DFT results

Calculations on Hf2ZrRh [P4/mmm] (-1.6% uniaxial strain along [110]) with rVV10 yield a calculated bandgap of 0.00 eV.